Computed values

## monoclinic HfO$_{2}$ (P2$_{1}$/c), Sc–Cu defect pair (Sc$_{\mathrm{Hf}}$–Cu$_{\mathrm{i}}$), charge -1, spin 1/2, about C1 symmetry, nucleus: Hf with 7 O at 2.03 to 2.28 Å, 4.35 Å from the atom with the most spin
HSE06 results
remark: this charge is never the stable one
∫(ρ↑ − ρ↓) dV over the atom's Voronoi cell: 0.018 electrons
s-projected spin magnetization within the atom's PAW sphere: 0.001 electrons
p-orbital spin population in the atom's PAW sphere: 0.001 electrons
integrated d spin density inside the atomic PAW sphere: 0.017 electrons

## 4H-SiC (P63mc), Be on Si's site next to P on Si's site, 4H polytype, charge 0, spin 1/2, on the hexagonal site of Si and the quasi-cubic site of Si, about C1 symmetry, nucleus: Si with 4 C at 1.86 to 1.90 Å, 1.86 Å from the atom with the most spin, the 2nd highest in isotropic coupling's size of 3 such
PBEsol on HSE06 geometries results
∫(ρ↑ − ρ↓) dV over the atom's Voronoi cell: 0.010 electrons

## ordered Hf$_{0.5}$Zr$_{0.5}$O$_{2}$ (Pc), La–vacancy defect pair (LaZr–VO), polar orthorhombic phase, Hf and Zr in alternate (001) planes, charge 0, spin 1/2, on the O site with 1 Hf and 2 Zr at a mean 2.11 Å, about C1 symmetry, nucleus: Hf with 6 O at 2.04 to 2.20 Å, with the most spin
HSE06 results
∫(ρ↑ − ρ↓) dV over the atom's Voronoi cell: 0.252 electrons
s-projected spin magnetization within the atom's PAW sphere: 0.005 electrons
p-orbital spin population in the atom's PAW sphere: 0.007 electrons
integrated d spin density inside the atomic PAW sphere: 0.111 electrons

## diamond cubic Si, N–S defect pair (NSi–SSi), charge 0, spin 1/2, about C3v symmetry, nucleus: Si with 4 Si at 2.36 to 2.37 Å, 5.92 Å from the atom with the most spin, mean of 6 alike
r2SCAN on HSE06 geometries results
remark: the cell is far too small for this state; sensitive to the k-mesh
∫(ρ↑ − ρ↓) dV over the atom's Voronoi cell: 0.008 electrons